Computed values

crystal  symmetry  functional  formation enthalpy [eV atom⁻¹]
Sr2Bi2O5  P2_1/m  hybrid DFT (HSE06)  -1.95